Computed values

When an adlayer of atomic H on Si-terminated IrSi(011) (axes b < a < c) (1.57 nm² cell) is calculated with rev-vdW-DF2 (remark: not checked against measurements; lies above a mixture of thinner and denser layers in rev-vdW-DF2), the mean formation energy per adsorbate (2.5 per nm², against H2(g)) is -0.44 eV.
We ran PBEsol on interstitial Li in CaF2 [Fm-3m] (in the lowest form on its migration path) (remark: not checked against measurements) and found that its relaxation volume (charge +1, Fermi level at the valence band top) is 4.4 Å³ and its relaxation volume (charge +1, Fermi level at the conduction band bottom) is 15.2 Å³.
When amorphous Si2N2O with one added Cu atom (charge state 0, averaged over the lowest-energy site in each cell) is calculated with r²SCAN (remark: not checked against measurements; a learned potential made the glass; charge or spin leaves the guest in some cells; an electronic state is unsure; the guest binds to a flaw of the glass in some cells), the solution energy (against bulk Cu) is 2.04 eV and the solution energy (against a free Cu atom) is -1.85 eV.
We ran optB88-vdW//rev-vdW-DF2 on the splitting of CH2NCH2* into CH2N* and CH2* on the tetragonal WSi2(112) surface with silicon as the outermost layer (remark: the same calculation in rev-vdW-DF2 missed its lab check; the surface itself rearranges) and found that its activation barrier from the adsorbed reactant is 1.72 eV.
We ran r²SCAN+rVV10 on the band of the skeletal bend at N bonded to two C and Hf (mixed with the skeletal bend at Hf bonded to five N; the higher in wavenumber of 2 such; 2 modes per cell) at the reacting site after the step N-H* + Hf(NEtMe)4 → N-Hf(NEtMe)3* + HNEtMe on low-cristobalite SiO2(101) (NH2 coverage: 4.9 nm⁻²) (computational cell 1.6 nm² in area) (remark: not checked against measurements; one of several forms of this termination; the product may have lower forms) and found that its infrared intensity (per cell, field normal to the surface) is 14 km/mol.
We ran rev-vdW-DF2 on adsorbed MoO2Cl2 on Mo(110) with preadsorbed NH at 10.7 per nm² (slab area 1.12 × 10⁻¹⁴ cm² per cell) (remark: this method missed its lab check on clean surfaces; the layer rearranges into a higher form than its reference, and a lower one may exist; it may split as it lands) and found that its change in adsorption energy from the clean surface (positive if weaker) is 2.26 eV.
When anatase TiO2 co-doped with 1 Al on Ti and 1 F on O sites per 8 formula units (lowest-energy configuration found, relaxed to zero stress, space group Cm) is calculated with DD-PBE0 on r²SCAN+rVV10 geometries (remark: not checked against measurements), the calculated band gap is 3.7 eV.
We ran r²SCAN+rVV10 on the nonpolar orthorhombic Pbcn polymorph of HfO2 in which Al occupies 3.12% and Sc occupies 3.12% of the metal sites while vacancies on 1.56% of the O sites maintain electroneutrality (fully relaxed, single Hf30AlScO63 SQS) (remark: not checked against measurements) and found that its shortest edge of the pseudocubic cell is 4.900 Å, its middle edge of the pseudocubic cell is 5.191 Å and its longest edge of the pseudocubic cell is 5.685 Å.
We ran r²SCAN + Landauer transport on the Σ25 (710)[001] symmetric tilt grain boundary in bcc W (remark: this method missed its lab check) and found that its specific resistance is 0.691 fΩ m², its mean electron reflection probability is 37.9 % and its Landauer conductance per area is 0.5485 ×10¹⁵ S/m².
When the gas-phase reaction ZrCp2Cl2 → ZrCp2Cl + Cl is calculated with RPBE//PBE0-D3(BJ) (remark: not checked against measurements), the reaction enthalpy at 298 K is 384.9 kJ/mol.
When dissociative electron ionisation of isolated RuS3 to RuS2⁺ + S + 2e⁻ (cation rearranged) is calculated with r²SCAN-D4//ωB97X-D3(BJ) (remark: not checked against measurements; the double hybrid and the other functionals disagree), the thermochemical threshold energy at 0 K is 12.42 eV.
When the reaction Al(N(CH3)2)3* + Co(tmeda)Cl2* → Al(N(CH3)2)3Cl* + Co(tmeda)Cl* on Al/Co-terminated CoAl(110) (tmeda: tetramethylethylenediamine) is calculated with RPBE//rev-vdW-DF2 (remark: may include the slab's own magnetism; close to its periodic image, so may depend on the cell's size; the barrier may be far too high, as the path may not begin at the reactant's lowest pose; no saddle, as the path falls straight to the products), the energy of the proposed path's top above the separately adsorbed reactants is 1.61 eV.
When a Ga atom (bonded to 4 O; 3.77 Å from the defect) (the higher in shift of 2 such) at an O vacancy holding one H (charge -1; as H on metal; the missing O was bonded to 1 In and 2 Ga; nearest metals Ga at 1.4 Å, In at 1.9 Å, Ga at 2.1 Å, In at 3.4 Å and Ga at 3.5 Å) in amorphous InGaZnO_x (In/Ga/Zn molar ratio 1/4/1) is calculated with r²SCAN (remark: not checked against measurements; a learned potential made the glass; metals trap two of the electrons, and in HSE06 such forms are almost never as stable as charge +1; without the cell's charged background, about 0.2 eV higher per unit of positive charge; with the core hole its sign may differ), the initial-state Ga 1s binding-energy shift (relative to its element's mean in the defect-free film) is 0.25 eV and the initial-state Ga 1s binding-energy shift (relative to the same atom without the defect) is 0.04 eV.
When a single H trapped at an O vacancy in amorphous In–Zn–O with an In:Zn cation ratio of 5:1 (6-site average, 3 In around the site) is calculated with HSE06 (remark: a learned potential made the glass; not checked against measurements; the RPA puts such levels lower in energy; leaves out sites that trap nothing; some of its traps are shallow in r2SCAN, and may ionise in a larger cell), the transition level below conduction band (+1/-1) is -1.13 eV and the transition level below conduction band (+1/-1, after any downhill hop at each charge) is -1.38 eV.
When one Ru atom filling a single Mo vacancy 1.1 Å beneath the Si-terminated (112) facet of tetragonal-phase MoSi2 is calculated with rev-vdW-DF2, the height of Ru above the clean surface's top atoms is -1.30 Å, the displacement of Ru from the lattice site is 0.16 Å, the distance from Ru to the nearest Si is 2.46 Å, the Bader charge of Ru is -0.78 e and the largest displacement of a host atom is 0.19 Å.
We ran HSE06 on r²SCAN geometries on a Zn atom (bonded to 4 O; 3.38 Å from the defect) at interstitial H (charge -1; as a hydroxyl; nearest metals Zn at 2.3 Å, In at 2.5 Å, In at 2.6 Å, In at 2.8 Å and In at 2.8 Å) in amorphous In-Zn oxide (In:Zn = 1:1) (remark: such values missed their lab check; a learned potential made the glass; metals trap two of the electrons, and in HSE06 such forms are almost never as stable as charge +1; includes a lasting rearrangement of the glass) and found that its quadrupole coupling C_Q of ⁶⁷Zn is 27.6 MHz.